DFT results

| compound | symmetry | system | method | remark | result |
|---|---|---|---|---|---|
| hexagonal Ru | P63/mmc | Te substituting for Ru at the (10-12) coherent twin boundary | RPBE on r²SCAN geometries | not checked against measurements; the reference site may not be converged | segregation energy E_seg at the fault-plane site with the smaller atomic volume, negative if segregation is favourable -0.464 eV |
| cubic SiC | F-43m | Al substituting for C at the (111) coherent twin boundary, rotational twin, defect charge q = -1 | r²SCAN | not checked against measurements | dopant segregation energy at the site closest to the fault plane, taken from the side of the polar fault with the lower dopant energy, negative values meaning segregation is favored 0.095 eV; dopant segregation energy at the most favorable site near the fault, taken from the side of the polar fault with the lower dopant energy, negative values meaning segregation is favored -0.013 eV |
| cubic Ir | Fm-3m | molybdenum on the iridium sublattice at the γus configuration for (111) slip by 1/6[11-2] | RPBE on r²SCAN geometries | not checked against measurements | E_seg at the site nearest the fault plane, negative for binding 0.058 eV; ΔE_seg (most favorable site near the fault, negative = segregation favored) -0.144 eV |
| NiAl | Pm-3m | Cu on Ni's site at the antiphase boundary on (112), with a shift of 1/2[11-1] | r²SCAN | not checked against measurements | E_seg at the site nearest the fault plane, negative for binding -0.284 eV |
| hexagonal GaN | P63mc | Cd_Ga at the ESF on the (0001) plane, defect charge of -1 | HSE06 on r²SCAN geometries | not checked against measurements | dopant segregation energy at the site closest to the fault plane, taken from the side of the polar fault with the lower dopant energy, negative values meaning segregation is favored 0.185 eV; dopant segregation energy at the most favorable site near the fault, taken from the side of the polar fault with the lower dopant energy, negative values meaning segregation is favored 0.008 eV |
| cubic Al3Sc | Pm-3m | Ti substituting for Al at the (111) antiphase boundary, displacement vector 1/2[1-10] | RPBE on r²SCAN geometries | not checked against measurements | E_seg at the site nearest the fault plane, negative for binding -0.087 eV; ΔE_seg (most favorable site near the fault, negative = segregation favored) -1.050 eV |
| cubic Ag | Fm-3m | iron on the silver sublattice at the γus configuration for (111) slip by 1/6[11-2] | PBEsol on r²SCAN geometries | not checked against measurements | E_seg at the site nearest the fault plane, negative for binding 0.045 eV; ΔE_seg (most favorable site near the fault, negative = segregation favored) 0.009 eV |
| hexagonal AlN | P63mc | substitutional Ga on the Al site at the (10-10) IDB*, defect charge of 0 | r²SCAN | not checked against measurements | E_seg at the site nearest the fault plane, negative for binding 0.048 eV; ΔE_seg (most favorable site near the fault, negative = segregation favored) -0.001 eV |
| cubic Cu | Fm-3m | V_Cu at the coherent (111) twin interface | r²SCAN | not checked against measurements | E_seg at the site nearest the fault plane, negative for binding 0.003 eV |
| single Ti-for-Co substitution 0.9 Å under the mixed Co–Si termination of CoSi(100) | - | - | BEEF-vdW on rescaled rev-vdW-DF2 geometries | the same calculation in rev-vdW-DF2 missed its lab check on pure metals | seg. energy (ref. like site at depth 4.3 Å, negative favors this site) -1.28 eV |
| GaAs | F-43m | Se on As's site at the antiphase boundary on (110), after sliding sideways from the ideal structure, charge +1 | HSE06 on r²SCAN geometries (VASP) | not checked against measurements | E_seg at the site nearest the fault plane, negative for binding 0.389 eV; ΔE_seg (most favorable site near the fault, negative = segregation favored) -0.043 eV |
| cubic TiN | Fm-3m | W substituting for Ti at the cation-centred (111) coherent twin boundary | r²SCAN | not checked against measurements; the reference site may not be converged | E_seg at the site nearest the fault plane, negative for binding -0.730 eV; Δγ per 1% of sites (dilute random solution estimate) -14.9 mJ/m² |
| cubic InAs | F-43m | substitutional C on the As site at the (111) intrinsic stacking fault, defect charge of -1 | HSE06 on r²SCAN geometries (VASP) | not checked against measurements; uncertain by about 0.005 eV from the potential step across the fault | dopant segregation energy at the site closest to the fault plane, taken from the side of the polar fault with the lower dopant energy, negative values meaning segregation is favored 0.033 eV; dopant segregation energy at the most favorable site near the fault, taken from the side of the polar fault with the lower dopant energy, negative values meaning segregation is favored 0.007 eV |
| hexagonal ZnO | P63mc | P substituting for O at the I2 intrinsic stacking fault on (0001), defect charge of -1 | r²SCAN | not checked against measurements | dopant segregation energy at the site closest to the fault plane, taken from the side of the polar fault with the lower dopant energy, negative values meaning segregation is favored -0.049 eV |
| cubic Al | Fm-3m | platinum on the aluminum sublattice at the γus configuration for (111) slip by 1/6[11-2] | RPBE on r²SCAN geometries | not checked against measurements | E_seg at the site nearest the fault plane, negative for binding -0.011 eV; ΔE_seg (most favorable site near the fault, negative = segregation favored) -0.045 eV |
| InN | P63mc | Tl on In's site at the I2 stacking fault on (0001), charge 0 | r²SCAN | not checked against measurements | E_seg at the site nearest the fault plane, negative for binding -0.043 eV; Δγ per 1% of sites (dilute random solution estimate) -0.8 mJ/m² |
| cubic Ge | Fd-3m | Ga substituting for Ge at the (111) coherent twin boundary, defect charge of -1 | HSE06 on r²SCAN geometries (VASP) | not checked against measurements | E_seg at the site nearest the fault plane, negative for binding 0.010 eV; ΔE_seg (most favorable site near the fault, negative = segregation favored) 0.001 eV |
| Cl in place of one Si atom 1.5 Å below the Si-terminated IrSi(011) surface | - | axes b < a < c | rev-vdW-DF2 | this method missed its lab check on pure metals; metastable, as the impurity lies over 1 eV lower away from the site; reference state: a whole plane shifted sideways, so it may depend on the slab's size | seg. energy (ref. like site at depth 4.5 Å, negative favors this site) -0.14 eV |
| Mo | Im-3m | Ga on Mo's site at the top of the slip by 1/2[11-1] on (112) | r²SCAN | not checked against measurements | E_seg at the site nearest the fault plane, negative for binding -0.674 eV |
| cubic Si | Fd-3m | S substituting for Si at the (111) coherent twin boundary, defect charge of 0 | HSE06 on r²SCAN geometries (VASP) | not checked against measurements | E_seg at the site nearest the fault plane, negative for binding 0.019 eV; ΔE_seg (most favorable site near the fault, negative = segregation favored) -0.150 eV |
| cubic AlAs | F-43m | substitutional B on the Al site at the (111) intrinsic stacking fault, defect charge of 0 | PBEsol on r²SCAN geometries | not checked against measurements | E_seg at the site nearest the fault plane, negative for binding 0.023 eV; ΔE_seg (most favorable site near the fault, negative = segregation favored) -0.012 eV |
| cubic GaP | F-43m | substitutional B on the Ga site at the (111) intrinsic stacking fault, defect charge of 0 | r²SCAN (VASP) | not checked against measurements | E_seg at the site nearest the fault plane, negative for binding 0.051 eV; ΔE_seg (most favorable site near the fault, negative = segregation favored) -0.006 eV |
| C in place of one Ta atom 0.6 Å below the N-terminated ε-TaN(10-11) surface | - | C relaxes off the site | BEEF-vdW on rescaled rev-vdW-DF2 geometries | the same calculation in rev-vdW-DF2 missed its lab check on pure metals; reference state: metastable, as a structure with a displaced host atom lies over 1 eV lower | seg. energy (ref. like site at depth 3.7 Å, negative favors this site) -4.67 eV |
| Zr in place of one Co atom 0.7 Å below the Si-terminated CoSi2(111) surface | - | - | rev-vdW-DF2 | this method missed its lab check on pure metals; the thin clean slab is slightly more stable with its upper planes slid; reference state: a host atom moved far off its site | seg. energy (ref. like site at depth 3.8 Å, negative favors this site) -1.09 eV |
| Ge_Zr in ZrSi2(021) (Si-terminated, site depth 4.3 Å) | - | axes c < a < b | BEEF-vdW on rescaled rev-vdW-DF2 geometries | the same calculation in rev-vdW-DF2 missed its lab check on pure metals; reference state: metastable, as a structure with a displaced host atom lies lower | seg. energy (ref. like site at depth 4.6 Å, negative favors this site) 0.10 eV |
| cubic W | Im-3m | rhodium on the tungsten sublattice at the γus configuration for (110) slip by 1/2[1-11] | PBEsol on r²SCAN geometries | not checked against measurements | E_seg at the site nearest the fault plane, negative for binding -1.012 eV |